crystal, symmetry, system, theory, remark, result
ilmenite-type NiTiO3, -, "Mo incorporated on the Ti sublattice, 7.14% Mo", PBEsol+SOC, not the ground state; doubtful, "net spin moment of the cell 25.97 μB; largest spin moment on one atom 1.502 μB; largest orbital moment on one atom, in size 0.145 μB"
hexagonal Fe5Si3, P6_3/mcm, "In incorporated on the Fe sublattice (15-fold site), 1 in 20", HSEsol, doubtful, net spin moment of the cell 39.48 μB
monoclinic AlAsSe3, C2/m, "neutral Al monovacancy, 30-atom cell", rVV10, -, net spin moment of the cell 0.999 μB; largest spin moment on one atom 0.203 μB
tetragonal ordered In0.2Al0.8P, I-4m2, "neutral In monovacancy, 50-atom cell", r²SCAN, -, net spin moment of the cell 1 μB; largest spin moment on one atom 0.134 μB
Sr3CaHf4O12, Pm, "Sc substituting for Hf (site 2 of 2), 1 in 8", PBEsol, "doubtful: the moment doesn't fit the electron count, so bands are partly filled on this k-mesh", net spin moment of the cell 0.838 μB; largest spin moment on one atom 0.097 μB
YHBrI, P63mc, "Se substituting for Br, 1 in 8", r²SCAN+D3(BJ)-ATM, doubtful, net spin moment of the cell 0.905 μB; largest spin moment on one atom 0.374 μB
orthorhombic Sc2MnTeO8, Cmmm, "Se incorporated on the Te sublattice, 1 in 4", r²SCAN, -, net spin moment of the cell 12 μB; largest spin moment on one atom 2.655 μB
tetragonal Fe6Ga2N, P4/mmm, "S incorporated on the N sublattice, 1 in 4", HSE06, -, net spin moment of the cell 63.31 μB; largest spin moment on one atom 3.000 μB
SiBiTe3, -, "Sn incorporated on the Bi sublattice in a sheet, 16.7% Sn", PBEsol+D3(BJ), doubtful, net spin moment of the cell 0.486 μB; largest spin moment on one atom 0.058 μB
orthorhombic BaMgLa2O5, Immm, "neutral O monovacancy (6-fold site), 45-atom cell", r²SCAN, -, net spin moment of the cell 0.000 μB; largest spin moment on one atom 0.000 μB
orthorhombic V2O5, Fdd2, "neutral O monovacancy (site 3 of 3), 28-atom cell", MS2, -, net spin moment of the cell 2 μB; largest spin moment on one atom 1.111 μB
monoclinic VTaO4, C2/m, "neutral F at an interstitial site, 36-atom cell", mBEEF, -, net spin moment of the cell 11 μB; largest spin moment on one atom 1.913 μB
Rb2ZrCl4Br2, C2/m, "Y substituting for Zr, 1 in 4", r²SCAN+D3(BJ), "doubtful: the moment doesn't fit the electron count, so bands are partly filled on this k-mesh", net spin moment of the cell 0.698 μB; largest spin moment on one atom 0.101 μB
Ta2SnO6, C2/c, "Ga substituting for Sn, 1 in 4", r²SCAN, -, net spin moment of the cell 1 μB
tetragonal SrTiO3, I4/mcm, "Sb substituting for Ti, 1 in 8", HSE06, doubtful, net spin moment of the cell 0.000 μB; largest spin moment on one atom 0.000 μB
hexagonal CrSnO2, P6_3/mmc, "neutral Sn monovacancy, 32-atom cell", r²SCAN, -, net spin moment of the cell 23.65 μB; largest spin moment on one atom 2.619 μB